Calculated properties

## FrLaTe4 (space group P4/nbm)
r2SCAN+rVV10 results
avg. Bader charge (Fr): 0.78 e
avg. Bader charge (La): 1.70 e
avg. Bader charge (Te): -0.62 e

## NaOsAsO6 (space group C2)
r2SCAN results
avg. Bader charge (Na): 0.91 e
avg. Bader charge (Os): 2.57 e
avg. Bader charge (As): 2.78 e
avg. Bader charge (O): -1.04 e

## LaCu (space group Cmcm)
r2SCAN results
avg. Bader charge (La): 1.11 e
avg. Bader charge (Cu): -1.11 e

## C8H14S4 (space group P-1)
r2SCAN+rVV10 results
avg. Bader charge (C): -0.07 e
avg. Bader charge (H): 0.05 e
avg. Bader charge (S): -0.02 e

## Hg2NiO6Po (space group R-3)
r2SCAN+U results
avg. Bader charge (Hg): 1.09 e
avg. Bader charge (Ni): 1.42 e
avg. Bader charge (Po): 2.91 e
avg. Bader charge (O): -1.09 e

## Sc6SnGe2Te3 (space group C2/m)
r2SCAN results
avg. Bader charge (Sc): 1.58 e
avg. Bader charge (Sn): -1.68 e
avg. Bader charge (Ge): -1.93 e
avg. Bader charge (Te): -1.32 e

## FeGe2LaRh (space group I-4m2)
r2SCAN results
avg. Bader charge (La): 1.54 e
avg. Bader charge (Fe): 0.33 e
avg. Bader charge (Rh): -0.79 e
avg. Bader charge (Ge): -0.54 e

## La6Fe2Zn (space group Immm)
r2SCAN results
avg. Bader charge (La): 0.68 e
avg. Bader charge (Fe): -1.27 e
avg. Bader charge (Zn): -1.53 e